Simulation summary

## InCu4Co (space group F-43m)
DFT (PBEsol) results
magnetic moment: 0.18 μB per atom

## HfGeSeTe3 (space group Cmc2_1), at p = 6 GPa
DFT-LDA results
theoretical band gap: 0.00 eV

## AgY2Mg (space group Fm-3m)
PET-OMat-S (machine-learned potential) results
remark: without LO-TO splitting
highest zone-center phonon: 221 cm⁻¹

## LaNa2SbTe3S (space group Pm)
HSE06 hybrid DFT results
theoretical band gap: 1.62 eV

## BaPbZr2O6 (space group Amm2)
DFT (PBEsol) results
lowest optical phonon at the zone centre (negative if imaginary): 47.81 cm⁻¹

## AgK2 (space group P6/mmm)
r2SCAN+SOC results
density of states within about 0.2 eV of the Fermi level: 0.387 states/eV per atom
mean Fermi velocity: 6.752 10⁵ m/s

## CoTa (space group P4/nmm)
r2SCAN meta-GGA results
density: 14.12 g/cm³
mean distance to the nearest neighbour: 2.517 Å
lattice constant a: 3.142 Å
lattice constant c: 5.716 Å
mean distance from the Co site to its 14 nearest neighbours: 2.787 Å

## HfAu2K2Te4 (space group C222)
DFT (PBEsol) results
volume: 31.0 Å³ per atom

## BiGaMg2O6 (space group R3)
PBEsol+D3(BJ) results
hole mass (harmonic mean over directions): 1.964 m_e

## C2Br3N (space group P21/c), at 1.5 GPa
GAM results
electron effective mass: 2.18 electron masses

## CoMnV6 (space group Cmmm), at p = 5 GPa
r2SCAN meta-GGA results
longest distance from V to its first shell of neighbours: 2.939 Å
change in volume: -2.127 %

## BaSrScFeO6 (space group F-43m)
r2SCAN+rVV10 results
remark: not the ground state
magnetic moment: 0.30 μB per atom

## CuGePS (space group R3m), shear strain of +1.5% between the [0001] and [1-100] directions
r2SCAN meta-GGA results
mean distance to the nearest neighbour: 2.215 Å
shortest distance from S to its first shell of neighbours: 2.210 Å
longest distance from S to its first shell of neighbours: 2.289 Å

## NiFe7 (space group Cmmm), ε_biax = +3.6% in the (001) plane
WC results
magnetic moment: 2.03 μB per atom

## V4O9 (space group Pnma), under uniaxial strain of +0.5% in the [010] direction
DFT (PBEsol) results
density of states within about 0.4 eV of the Fermi level: 0.321 states/eV per atom
spin polarisation near the Fermi level: 51.17 %
largest spin moment on one atom: 0.769 μB
energy relative to the unstrained cell: 0.219 meV/atom
uniaxial stress, positive in tension: 1.284 GPa

## VW3O8 (space group Immm)
r2SCAN meta-GGA results
volume: 10.9 Å³ per atom

## In5Ga3Sb4As4 (space group R3m)
PET-MAD-S 1.6 (machine-learned potential) results
shear modulus (Hill average): 25.11 GPa
Young's modulus (Hill average): 64.43 GPa
elastic constant C11: 84.26 GPa
elastic constant C12: 31.18 GPa
elastic constant C13: 28.64 GPa
elastic constant C33: 101.4 GPa

## MnPd2Al4 (space group R-3m)
HSE06 hybrid DFT results
magnetic moment: 0.54 μB per atom

## CuPd5P (space group P4/mmm)
SevenNet-l3i5 (machine-learned potential) results
shear modulus (Hill average): 48.96 GPa
Young's modulus (Hill average): 131.9 GPa
elastic constant C11: 207.4 GPa
elastic constant C12: 134.1 GPa
elastic constant C13: 104.4 GPa
elastic constant C33: 199.9 GPa

## C12H6N2O2S2 (space group P2_1/c)
rVV10 results
remark: doubtful
hole mass (harmonic mean over directions): 7.681 m_e

## MnBaS2O8 (space group R-3)
MS-PBEl results
largest spin moment on one atom: 4.614 μB

## C6Al2Cl10N2S4 (space group P-1), under uniaxial strain of -1% in the [001] direction
r2SCAN+D3(BJ) results
energy relative to the unstrained cell: 0.029 meV/atom
uniaxial stress, positive in tension: -0.048 GPa

## MnFe2 (space group C2/m), under uniaxial strain of +1.5% in the [010] direction
HSE03 results
density of states within about 0.4 eV of the Fermi level: 0.452 states/eV per atom
largest spin moment on one atom: 3.405 μB

## MoAg2 (space group Cmcm)
PET-OMat-S (machine-learned potential) results
remark: without LO-TO splitting
highest zone-center phonon: 212 cm⁻¹